Crystal, Space group, System, Method, Remark, E_vac − E_CBM [eV]
WMo2S5Te, -, sheet, TASK, doubtful, 3.40
rhombohedral Pb₂Cd₂SnSe₅, R-3m, "(11-20) surface plane, 4.2 Å film", TASK, -, 2.71
trigonal ScTeI, P3m1, "ultrathin sheet, 2 layers", LDA, doubtful, 4.08
AcFBrI, R3m, "sheet, 3 layers", rVV10, doubtful, 3.31
tetragonal ordered Ba₀.₅Ca₀.₅Te₂, P4/nbm, "(100) surface plane, 3.4 Å film", HSE, -, 3.45
CaSnO3, R-3, "(11-20) surface, 8.3 Å film", BLYP, -, 3.61
monoclinic BiRhBr₆, C2, "ultrathin sheet, 3 layers", HSE06+D3, -, 4.55
rhombohedral Li₂TeI₆, R-3, "ultrathin sheet, 1 layer", r²SCAN+D3(BJ), -, 4.29
monoclinic FrAlPo₂, C2/c, "(100) surface plane, 11.2 Å film", GGA-PBEsol, -, 2.93
orthorhombic Pb₂CdS₃, Imm2, "(100) surface plane, 8.4 Å film", HSE, -, 3.24
monoclinic Al₆P₅Sb, C2, "(100) surface plane, 5.9 Å film", PBEsol+D3(BJ), -, 5.14
orthorhombic InAlPAs, Pmn2₁, "(100) surface plane, 4.1 Å film", GGA-PBEsol, -, 3.78
tetragonal CsKPdH₂, I4mm, "(110) surface plane, 9.0 Å film", GGA-PBEsol, -, 1.81
SbSeCl, -, "I substituting for Cl in a sheet, 1 in 12", MS1, doubtful, 4.41
orthorhombic ZrSnS₄, Pmn2₁, "ultrathin sheet, 2 layers", HSE12s, -, 6.18
orthorhombic ScAgSe₂, P2₁2₁2₁, "(100) surface plane, 6.0 Å film", r²SCAN+D3(BJ), -, 4.20
zirconium tungstate, -, "arsenic atom occupying an oxygen lattice site (1-fold site) in a sheet, 1 in 24", optPBE-vdW, doubtful, 6.47
tetragonal Mg₂GeSe₄, I-42m, "(101) surface plane, 10.5 Å film", r²SCAN, -, 4.21
CsBH4, -, "(001) film, about 14 Å thick (on the ordered crystal's own axes)", PBEsol+D3(BJ), -, 1.07
monoclinic W₂Mo₃S₅Se₅, Cm, "ultrathin sheet, 2 layers", HSE06+D3(BJ), doubtful, 4.13
monoclinic potassium tetrachloroferrate(III), P2₁/c, "(001) surface plane, 9.7 Å film", r²SCAN, -, 5.59
monoclinic Sn₅S₆, C2/m, "(010) surface plane, 11.2 Å film", HSE, -, 4.15
rhombohedral Al₂NP, R3m, "(11-20) surface plane, 6.9 Å film", LAK, -, 3.54
monoclinic Ge₆SiC, Cm, "(010) surface plane, 3.8 Å film", HSE, -, 4.12